Relaxed structures from a DFT study of a Si vacancy near the interface of Si3N4 on Si(001)

They can include metastable forms and reference structures, such as a clean host or a free molecule. Learned potentials proposed many of the starting structures, and made any amorphous part.

A periodic cell (H18N72Si162, charge -1, net moment 1 μB), relaxed in r2SCAN:
252
Lattice="11.5491 0 0 0 11.5491 0 0.5542 0.4135 28.1478" pbc="T T T"
N 6.856 3.536 0.016
Si 6.556 8.955 0.024
N 11.397 5.037 0.083
N 6.547 10.643 0.105
H 0.101 6.001 0.264
N 4.034 3.949 0.441
N 4.154 0.238 0.557
Si 9.712 0.461 0.783
Si 9.722 8.473 0.944
Si 9.919 4.565 0.973
Si 2.48 3.468 1.13
Si 5.635 3.805 1.2
Si 2.548 11.526 1.224
Si 2.83 7.722 1.334
Si 5.644 11.421 1.397
Si 5.226 7.834 1.544
Si 9.975 2.367 2.212
Si 2.142 5.662 2.355
Si 9.782 6.392 2.375
Si 5.898 5.805 2.51
Si 9.65 10.197 2.476
Si 5.999 1.92 2.568
Si 2.186 9.639 2.578
Si 2.282 1.81 2.697
Si 5.735 9.681 2.922
Si 8.047 2.153 3.725
Si 0.2 6.047 3.708
Si 0.216 2.139 3.786
Si 7.891 6.039 3.779
Si 0.121 9.869 3.771
Si 3.989 5.761 3.903
Si 7.846 9.834 3.954
Si 4.162 1.922 4.058
Si 3.868 9.719 4.229
Si 0.213 4.094 5.118
Si 7.959 4.065 5.129
Si 0.194 0.211 5.198
Si 7.922 0.255 5.231
Si 0.198 7.911 5.157
Si 4.083 3.915 5.32
Si 3.987 7.685 5.344
Si 7.88 7.872 5.257
Si 4.037 0.109 5.5
Si 9.864 4.036 6.529
Si 9.842 0.161 6.609
Si 2.096 4.011 6.58
Si 6.061 4.012 6.59
Si 2.055 7.822 6.637
Si 5.973 7.809 6.64
Si 9.842 7.838 6.572
Si 2.046 0.181 6.699
Si 6.046 0.165 6.698
Si 9.859 2.128 7.933
Si 2.081 2.129 8.004
Si 6.025 2.12 8.007
Si 2.1 5.903 7.991
Si 6.032 5.899 8.018
Si 9.866 5.92 7.957
Si 2.108 9.747 7.994
Si 6.019 9.739 8.003
Si 9.851 9.75 7.968
Si 4.052 2.123 9.318
Si 7.965 2.116 9.343
Si 4.056 5.918 9.329
Si 4.062 9.749 9.33
Si 0.184 2.118 9.374
Si 0.207 5.896 9.376
Si 7.976 5.9 9.376
Si 0.211 9.723 9.377
Si 7.939 9.719 9.369
Si 4.061 0.156 10.626
Si 7.973 0.16 10.645
Si 4.049 4.021 10.727
Si 4.066 7.821 10.727
Si 0.223 11.697 10.662
Si 0.221 4.015 10.784
Si 7.978 3.996 10.787
Si 0.231 7.792 10.773
Si 7.965 7.8 10.774
Si 6.013 0.189 11.929
Si 9.878 11.637 12.036
Si 2.155 11.719 12.004
Si 5.984 4.036 12.075
Si 5.995 7.774 12.098
Si 2.156 4.017 12.152
Si 9.901 3.952 12.203
Si 2.165 7.815 12.152
Si 9.882 7.798 12.177
Si 6.106 9.816 13.247
Si 5.977 2.072 13.342
Si 2.187 2.043 13.438
Si 2.108 9.828 13.386
Si 10.005 1.928 13.465
Si 9.973 9.776 13.481
Si 2.176 5.9 13.609
Si 5.917 5.872 13.583
Si 9.832 5.879 13.588
Si 4.162 9.948 14.49
Si 7.95 1.95 14.569
Si 7.963 9.714 14.688
Si 4.101 2.141 14.81
Si 0.391 1.807 14.928
Si 7.85 5.806 14.934
Si 0.311 9.942 14.95
Si 11.77 5.904 14.951
Si 4.044 5.891 15.136
Si 4.115 8.212 15.959
Si 4.222 11.718 16.012
Si 8.008 11.663 15.983
Si 7.88 3.693 16.09
Si 11.685 3.809 16.054
Si 7.795 7.842 16.144
Si 11.812 7.931 16.179
Si 3.961 3.739 16.598
Si 0.69 11.721 16.964
H 9.657 9.777 17.147
Si 9.809 3.119 17.297
Si 9.754 8.283 17.317
Si 2.243 8.749 17.25
Si 9.848 0.634 17.366
Si 5.918 8.517 17.441
Si 6.129 11.659 17.397
Si 6.156 3.195 17.629
Si 1.663 3.243 17.701
N 1.68 10.35 17.939
N 6.107 10.099 18.196
N 1.128 1.61 18.282
N 2.795 7.521 18.442
N 6.289 1.532 18.451
N 5.679 7.359 18.712
H 6.373 6.618 18.75
H 11.6 7.27 18.834
N 9.783 4.013 18.867
N 6.633 4.331 18.926
N 1.309 4.518 18.925
H 6.832 10.033 18.924
Si 4.171 6.875 19.34
N 3.994 5.141 19.396
Si 1.383 7.422 19.434
Si 9.826 11.162 19.502
Si 9.761 8.717 19.631
N 11.039 9.905 19.584
Si 1.182 10.225 19.644
Si 8.208 4.071 19.66
Si 11.306 4.263 19.744
Si 0.623 1.373 19.98
N 8.631 10.051 20.13
Si 6.398 1.695 20.199
Si 5.338 4.323 20.15
Si 2.439 4.956 20.207
N 10.55 0.842 20.399
N 1.73 8.846 20.398
H 9.933 1.629 20.572
N 7.8 2.629 20.617
N 0.442 2.923 20.634
N 5.08 2.723 20.668
N 1.733 6.424 20.73
N 1.576 11.599 20.682
H 3.976 10.265 20.833
N 9.228 7.753 20.996
N 8.368 5.055 21.08
N 4.151 7.221 21.132
H 6.033 8.621 21.111
N 10.941 5.092 21.259
Si 2.579 7.814 21.439
N 5.965 0.577 21.491
N 5.743 5.123 21.635
H 6.489 5.805 21.57
Si 8.272 9.194 21.608
Si 9.572 6.154 21.672
N 3.038 4.434 21.771
N 6.547 9.205 21.771
N 3.942 10.433 21.84
Si 11.222 3.505 22.024
Si 8.264 3.603 21.991
Si 4.855 1.815 22.125
Si 2.596 11.518 22.136
Si 4.251 5.752 22.166
N 3.139 1.61 22.323
Si 5.651 10.592 22.275
N 9.756 2.814 22.387
H 11.539 8.804 22.446
Si 2.477 3.145 22.787
H 10.974 11.618 22.774
N 11.275 7.996 23
N 2.377 8.13 23.034
N 0.798 3.066 23.196
N 8.921 9.541 23.228
N 9.282 6.417 23.415
N 7.956 3.818 23.71
N 2.057 10.88 23.738
N 8.199 0.959 23.844
N 5.414 2.051 23.789
Si 9.795 8.092 23.806
N 10.859 11.541 23.787
Si 9.082 2.431 23.899
N 4.195 5.984 23.883
Si 1.088 7.461 23.863
N 6.016 10.85 23.986
N 1.341 5.822 24.058
H 4.397 7.948 24.211
Si 2.639 9.293 24.243
Si 9.2 11.09 24.157
N 3.065 3.557 24.331
Si 6.562 0.903 24.422
H 0.571 5.314 24.483
Si 8.373 5.335 24.469
N 4.266 8.857 24.648
Si 2.806 5.23 24.713
Si 0.776 11.564 24.734
Si 11.97 2.766 24.818
N 7.026 6.316 24.869
Si 4.441 2.818 25.034
Si 5.471 5.666 24.985
N 10.262 2.526 25.062
N 1.389 8.464 25.261
Si 5.526 9.79 25.26
N 1.278 1.505 25.513
N 10.089 8.409 25.53
N 5.218 4.161 25.757
N 8.797 10.848 25.84
N 11.934 4.105 25.885
N 9.101 4.9 26.004
N 11.886 10.731 26.115
N 6.565 1.024 26.171
Si 10.295 3.739 26.236
Si 11.659 9.052 26.219
N 3.912 1.752 26.291
N 6.97 8.85 26.269
Si 8.812 9.234 26.333
Si 6.752 7.087 26.426
N 2.799 5.35 26.46
N 5.172 6.54 26.545
N 4.731 10.595 26.507
Si 2.294 1.729 26.919
Si 7.991 0.398 27.014
Si 5.025 0.653 26.98
Si 4.429 5.077 27.044
H 4.007 10.062 26.97
Si 1.407 4.588 27.141
H 10.251 3.27 27.62
Si 8.574 5.095 27.671
N 7.77 6.59 27.676
Si 11.994 11.084 27.795
N 9.025 1.33 27.894
N 2.049 3.194 27.923
N 8.841 9.007 28.045
N 11.603 9.255 27.992
N 2.034 11.893 27.979
H 7.754 2.983 28.112
H 8.364 7.321 28.059
H 2.996 8.313 28.052

A periodic cell (H18N72Si162, charge -1, net moment 1 μB), relaxed in r2SCAN:
252
Lattice="11.5491 0 0 0 11.5491 0 0.5542 0.4135 28.1478" pbc="T T T"
N 6.856 3.533 0.013
Si 6.568 8.95 0.028
N 11.396 5.032 0.076
N 6.563 10.638 0.117
H 0.088 6.002 0.241
N 4.033 3.945 0.446
N 4.16 0.229 0.564
Si 9.719 0.455 0.786
Si 9.921 4.557 0.968
Si 9.728 8.466 0.951
Si 2.475 3.468 1.129
Si 5.635 3.801 1.199
Si 2.551 11.524 1.227
Si 2.825 7.724 1.324
Si 5.649 11.414 1.402
Si 5.222 7.833 1.538
Si 9.973 2.365 2.209
Si 2.132 5.665 2.345
Si 9.777 6.386 2.37
Si 5.89 5.805 2.504
Si 9.643 10.195 2.475
Si 5.995 1.918 2.565
Si 2.175 9.637 2.573
Si 2.274 1.811 2.693
Si 5.725 9.675 2.923
Si 8.042 2.154 3.717
Si 0.191 6.048 3.703
Si 0.209 2.142 3.783
Si 7.882 6.04 3.769
Si 0.109 9.869 3.769
Si 3.976 5.764 3.891
Si 7.837 9.834 3.947
Si 4.153 1.925 4.049
Si 3.853 9.722 4.221
Si 0.196 4.098 5.114
Si 7.943 4.066 5.116
Si 0.18 0.214 5.189
Si 7.907 0.258 5.218
Si 0.178 7.911 5.155
Si 7.865 7.873 5.244
Si 4.062 3.918 5.306
Si 3.966 7.688 5.33
Si 4.018 0.114 5.488
Si 9.841 4.042 6.52
Si 9.825 0.167 6.594
Si 2.079 4.017 6.572
Si 6.039 4.016 6.569
Si 2.037 7.826 6.628
Si 5.952 7.818 6.617
Si 9.817 7.838 6.568
Si 2.028 0.187 6.688
Si 6.028 0.172 6.679
Si 9.832 2.131 7.919
Si 2.059 2.134 7.992
Si 6 2.126 7.985
Si 2.076 5.909 7.983
Si 6 5.907 7.984
Si 9.823 5.92 7.955
Si 5.994 9.747 7.979
Si 2.086 9.754 7.981
Si 9.825 9.76 7.952
Si 4.032 2.128 9.3
Si 7.934 2.122 9.323
Si 4.041 5.928 9.308
Si 7.909 9.736 9.345
Si 4.042 9.759 9.31
Si 11.706 2.126 9.356
Si 7.914 5.902 9.363
Si 11.723 5.903 9.355
Si 0.184 9.73 9.357
Si 4.041 0.163 10.609
Si 7.921 0.173 10.632
Si 11.739 11.704 10.64
Si 4.036 4.031 10.7
Si 4.052 7.832 10.704
Si 7.912 7.818 10.737
Si 11.745 7.8 10.749
Si 7.909 3.993 10.772
Si 11.734 4.026 10.762
Si 5.972 0.201 11.945
Si 2.127 0.177 11.971
Si 9.834 11.657 12.001
Si 2.141 4.05 12.099
Si 5.931 3.997 12.102
Si 2.144 7.806 12.108
Si 5.971 7.816 12.094
Si 9.822 7.787 12.125
Si 9.84 3.993 12.152
Si 2.103 9.817 13.329
Si 6.033 9.852 13.292
Si 5.864 2.034 13.426
Si 9.885 1.983 13.389
Si 2.17 2.08 13.364
Si 9.84 9.762 13.402
Si 5.94 5.89 13.523
Si 2.179 5.91 13.581
Si 9.816 5.897 13.57
Si 7.882 1.951 14.589
Si 4.085 9.987 14.551
Si 0.302 1.951 14.735
Si 7.904 9.758 14.725
Si 11.767 9.792 14.761
Si 3.947 2.084 14.916
Si 7.843 5.817 14.922
Si 11.769 5.893 14.921
Si 4.105 5.89 15.047
Si 4.196 8.156 15.899
Si 7.889 3.706 16.091
Si 11.791 3.831 16.104
Si 7.815 7.85 16.145
Si 7.918 11.704 16.056
Si 11.864 7.911 16.179
Si 0.476 11.639 16.223
Si 3.75 11.645 16.232
Si 3.979 3.87 16.54
N 2.115 11.291 16.976
H 9.689 9.767 17.107
Si 9.855 3.169 17.278
Si 9.797 8.277 17.286
Si 2.392 8.571 17.259
Si 9.912 0.698 17.408
Si 5.937 8.498 17.449
Si 5.933 11.664 17.427
Si 6.147 3.222 17.632
Si 1.878 3.424 17.714
N 2.128 10.203 18.003
N 6.055 10.088 18.207
N 6.23 1.542 18.462
N 2.809 7.388 18.469
H 6.381 6.574 18.716
N 5.695 7.326 18.707
N 9.778 4.051 18.844
N 6.629 4.334 18.945
H 11.617 7.286 18.87
H 6.828 10.056 18.887
N 1.298 4.624 18.98
Si 4.204 6.832 19.369
N 4.001 5.114 19.451
Si 1.402 7.402 19.48
N 11.139 9.917 19.459
Si 9.854 8.7 19.589
Si 1.289 10.272 19.609
Si 9.905 11.16 19.553
Si 8.217 4.078 19.659
Si 11.307 4.248 19.726
N 8.706 9.999 20.066
Si 0.441 1.204 20.153
Si 6.399 1.699 20.212
Si 5.348 4.308 20.189
Si 2.433 4.989 20.268
N 1.789 8.859 20.368
N 7.807 2.635 20.616
N 11.889 2.845 20.579
N 5.094 2.717 20.713
N 10.445 0.63 20.791
N 1.748 6.459 20.817
N 1.609 11.569 20.771
H 4.005 10.278 20.858
N 9.311 7.744 20.971
H 9.832 1.394 21.072
N 8.387 5.061 21.08
H 6.097 8.651 21.058
N 4.185 7.215 21.15
N 10.966 5.069 21.255
N 5.995 0.572 21.506
Si 2.625 7.856 21.454
H 6.495 5.81 21.59
Si 8.339 9.185 21.569
N 5.764 5.113 21.669
Si 9.61 6.147 21.666
N 6.611 9.212 21.737
N 3.043 4.425 21.804
N 3.989 10.414 21.872
Si 11.221 3.487 22.006
Si 8.262 3.615 21.994
Si 4.882 1.801 22.156
Si 4.266 5.747 22.187
Si 2.646 11.496 22.204
Si 5.703 10.579 22.28
N 3.173 1.593 22.369
N 9.75 2.825 22.403
H 11.565 8.811 22.456
Si 2.497 3.126 22.807
H 10.987 11.585 22.787
N 11.304 8.003 23.011
N 2.406 8.157 23.052
N 0.807 3.036 23.172
N 8.956 9.541 23.208
N 9.302 6.419 23.409
N 7.954 3.826 23.717
N 5.438 2.041 23.815
Si 9.819 8.094 23.803
N 2.104 10.875 23.801
N 10.886 11.527 23.807
N 8.217 0.957 23.855
Si 9.078 2.439 23.912
N 4.207 5.979 23.9
Si 1.118 7.465 23.864
N 6.052 10.831 23.996
N 1.362 5.822 24.052
H 4.424 7.938 24.227
Si 9.225 11.085 24.158
Si 2.668 9.284 24.29
Si 6.583 0.889 24.437
N 3.07 3.548 24.353
H 0.583 5.319 24.462
Si 8.387 5.343 24.468
Si 2.816 5.225 24.72
N 4.295 8.838 24.681
Si 11.978 2.759 24.806
Si 0.794 11.555 24.758
N 7.038 6.319 24.875
Si 4.454 2.81 25.05
Si 5.487 5.659 24.996
N 10.271 2.529 25.063
N 1.409 8.447 25.283
Si 5.554 9.779 25.275
N 1.28 1.505 25.522
N 10.103 8.405 25.532
N 5.228 4.156 25.77
N 8.808 10.841 25.842
N 11.95 4.107 25.866
N 9.113 4.902 26.004
N 11.901 10.72 26.134
N 6.577 1.015 26.185
Si 10.314 3.746 26.232
Si 11.673 9.04 26.231
N 3.92 1.745 26.303
N 6.985 8.846 26.277
Si 8.827 9.229 26.337
Si 6.764 7.083 26.434
N 2.807 5.353 26.467
N 4.75 10.589 26.515
N 5.187 6.533 26.557
Si 2.298 1.728 26.924
Si 5.033 0.646 26.988
H 4.026 10.053 26.974
Si 8.005 11.94 27.02
Si 1.412 4.587 27.134
Si 4.435 5.076 27.051
H 10.28 3.276 27.616
Si 8.579 5.089 27.671
N 7.781 6.586 27.685
Si 12.004 11.074 27.81
N 9.039 1.329 27.892
N 2.049 3.194 27.922
H 2.994 8.316 28.042
N 8.852 9 28.049
N 11.614 9.242 28.007
N 2.04 11.892 27.984
H 7.752 2.979 28.107
H 8.382 7.315 28.062

A periodic cell (H18N72Si162), relaxed in r2SCAN:
252
Lattice="11.5491 0 0 0 11.5491 0 0.5542 0.4135 28.1478" pbc="T T T"
N 6.835 3.54 0.016
Si 6.551 8.961 0.026
N 11.382 5.059 0.101
N 6.528 10.648 0.106
H 0.058 6.032 0.276
N 4.017 3.969 0.43
N 4.134 0.265 0.542
Si 9.703 0.46 0.795
Si 9.739 8.476 0.916
Si 9.907 4.559 0.984
Si 2.465 3.481 1.131
Si 5.615 3.803 1.2
Si 2.53 11.537 1.209
Si 2.826 7.698 1.345
Si 5.617 11.421 1.391
Si 5.227 7.818 1.548
Si 9.97 2.35 2.228
Si 2.132 5.64 2.38
Si 9.778 6.377 2.392
Si 5.892 5.785 2.527
Si 9.656 10.173 2.479
Si 5.986 1.907 2.568
Si 2.175 9.627 2.563
Si 2.272 1.805 2.694
Si 5.72 9.67 2.919
Si 8.04 2.104 3.73
Si 0.187 5.994 3.74
Si 0.21 2.094 3.805
Si 7.89 5.989 3.799
Si 0.118 9.82 3.784
Si 3.985 5.712 3.922
Si 7.842 9.783 3.947
Si 4.152 1.878 4.062
Si 3.852 9.675 4.224
Si 7.962 3.997 5.149
Si 0.193 0.155 5.217
Si 7.922 0.195 5.237
Si 0.206 4.028 5.159
Si 0.19 7.858 5.182
Si 4.083 3.856 5.341
Si 3.975 7.639 5.347
Si 7.872 7.822 5.268
Si 4.028 11.604 5.5
Si 2.101 3.927 6.613
Si 6.067 3.918 6.61
Si 9.854 3.938 6.577
Si 5.961 7.74 6.646
Si 9.83 7.763 6.598
Si 9.838 11.631 6.63
Si 2.048 0.107 6.718
Si 2.053 7.75 6.656
Si 6.039 11.632 6.697
Si 2.096 2.036 8.045
Si 6.025 2.012 8.031
Si 9.851 2.014 7.999
Si 2.106 5.825 8.011
Si 6.035 5.815 8.01
Si 9.852 5.831 7.985
Si 2.113 9.669 8.015
Si 6.009 9.662 8.014
Si 9.843 9.669 8
Si 4.077 5.794 9.33
Si 0.205 1.994 9.423
Si 4.071 1.995 9.37
Si 7.938 1.965 9.408
Si 0.207 5.793 9.388
Si 7.952 5.808 9.4
Si 0.217 9.622 9.398
Si 4.065 9.645 9.357
Si 7.92 9.625 9.394
Si 4.119 7.686 10.716
Si 0.259 11.562 10.726
Si 4.084 11.571 10.699
Si 0.223 3.91 10.801
Si 4.055 3.908 10.754
Si 7.908 3.882 10.786
Si 0.248 7.683 10.786
Si 7.956 7.714 10.802
Si 7.937 11.551 10.758
Si 9.841 3.875 12.132
Si 2.227 7.596 12.106
Si 2.195 11.522 12.097
Si 5.978 11.529 12.101
Si 9.905 11.52 12.086
Si 2.166 3.86 12.176
Si 5.953 3.89 12.155
Si 6.005 7.65 12.155
Si 9.892 7.736 12.184
Si 5.877 1.916 13.441
Si 9.873 1.892 13.403
Si 2.329 9.529 13.386
Si 2.161 1.885 13.482
Si 9.767 5.785 13.513
Si 6.093 9.583 13.479
Si 2.222 5.739 13.635
Si 5.927 5.761 13.641
Si 10.049 9.674 13.566
Si 7.885 1.896 14.601
Si 11.77 1.864 14.797
Si 11.707 5.732 14.802
Si 8.061 9.629 14.803
Si 4.002 1.873 14.94
Si 0.557 9.505 14.876
Si 4.179 9.533 14.861
Si 7.881 5.765 14.978
Si 4.085 5.686 15.228
Si 11.601 3.79 16.03
Si 7.874 11.626 16.022
Si 7.826 3.66 16.096
Si 11.866 7.561 16.184
Si 3.925 11.422 16.207
Si 8.093 7.769 16.259
Si 4.383 7.766 16.483
Si 3.944 3.598 16.619
Si 1.63 10.649 16.694
Si 11.817 0.865 16.963
H 1.522 7.275 17.044
H 10.084 9.685 17.197
Si 9.721 3.17 17.351
Si 9.562 0.69 17.547
Si 10.027 8.203 17.471
Si 6.009 11.564 17.471
Si 6.333 8.387 17.623
Si 6.13 3.134 17.654
Si 1.637 3.418 17.677
N 3.69 7.736 18.127
N 1.505 9.689 18.117
N 0.943 1.874 18.292
N 6.28 10.032 18.257
N 6.257 1.474 18.475
Si 2.255 8.283 18.824
N 9.76 4.118 18.87
N 6.62 4.29 18.913
N 1.268 4.679 18.85
N 6.182 7.35 19.019
H 6.992 10.096 19
N 4.073 5.24 19.315
Si 4.588 6.905 19.401
H 6.996 6.96 19.469
Si 8.186 4.115 19.668
Si 11.305 4.409 19.721
Si 9.883 11.178 19.663
Si 9.86 8.738 19.773
Si 1.248 10.302 19.784
Si 0.566 1.526 20.006
Si 2.43 5.325 19.972
N 1.853 6.973 20.022
N 11.124 9.935 19.971
Si 5.318 4.335 20.127
Si 6.39 1.73 20.214
N 2.508 9.299 20.249
N 8.666 10.062 20.16
N 10.531 0.957 20.46
H 9.867 1.72 20.575
N 7.796 2.67 20.625
N 5.047 2.751 20.643
N 0.421 3.078 20.619
N 1.588 11.789 20.643
N 9.158 7.782 21.034
H 6.045 8.822 21.008
H 3.862 10.238 21.03
N 8.342 5.109 21.088
N 4.221 7.269 21.129
N 10.966 5.252 21.238
Si 2.664 7.971 21.245
N 5.997 0.665 21.528
N 2.848 4.752 21.645
N 5.678 5.113 21.64
Si 8.237 9.237 21.646
H 6.473 5.741 21.655
Si 9.547 6.21 21.699
N 6.521 9.308 21.767
Si 11.205 3.644 22.013
Si 8.236 3.657 22.001
N 3.961 10.634 21.972
Si 4.849 1.889 22.132
Si 2.599 11.704 22.147
Si 4.212 5.84 22.151
N 3.117 1.797 22.282
Si 5.661 10.702 22.32
N 9.753 2.928 22.382
H 11.44 8.906 22.453
Si 2.433 3.35 22.677
N 2.302 8.228 22.845
H 10.932 11.678 22.77
N 11.217 8.044 22.942
N 0.784 3.198 23.17
N 8.889 9.579 23.248
N 9.273 6.443 23.439
N 7.925 3.856 23.717
N 2.006 11.005 23.685
N 5.392 2.093 23.794
Si 1.071 7.549 23.763
Si 9.771 8.126 23.816
N 10.82 11.594 23.782
N 8.196 1.025 23.852
Si 9.085 2.492 23.892
N 4.174 6.095 23.87
N 6.054 10.909 24.017
N 1.323 5.924 24.052
Si 2.624 9.398 24.084
N 3.079 3.687 24.226
H 4.357 8.005 24.17
Si 9.171 11.14 24.17
Si 6.563 0.97 24.448
H 0.556 5.448 24.522
Si 8.352 5.364 24.49
N 4.232 8.939 24.558
Si 2.788 5.332 24.704
Si 0.739 11.644 24.722
Si 11.978 2.858 24.789
N 7.011 6.356 24.873
N 10.275 2.591 25.039
Si 4.4 2.889 24.997
Si 5.444 5.735 24.976
N 1.381 8.579 25.128
Si 5.491 9.836 25.242
N 1.266 1.584 25.487
N 10.091 8.457 25.518
N 5.185 4.221 25.731
N 8.776 10.886 25.848
N 11.928 4.185 25.87
N 9.081 4.92 26.017
N 11.871 10.795 26.098
N 6.554 1.084 26.194
Si 10.299 3.782 26.235
Si 11.672 9.109 26.163
N 3.885 1.819 26.266
N 6.958 8.877 26.273
Si 8.805 9.268 26.332
Si 6.741 7.119 26.436
N 2.782 5.396 26.454
N 5.151 6.59 26.545
N 4.7 10.65 26.482
Si 2.271 1.777 26.908
H 3.951 10.136 26.925
Si 7.97 0.425 27.031
Si 4.997 0.71 26.962
Si 4.414 5.117 27.039
Si 1.394 4.636 27.144
H 10.277 3.277 27.608
Si 8.552 5.105 27.685
N 7.752 6.603 27.686
Si 11.984 11.109 27.784
N 9.013 1.343 27.916
N 2.027 3.233 27.919
N 11.612 9.274 27.949
N 8.842 9.02 28.039
N 2.019 11.93 27.959
H 7.742 2.99 28.114
H 8.354 7.329 28.066
H 2.988 8.258 28.061
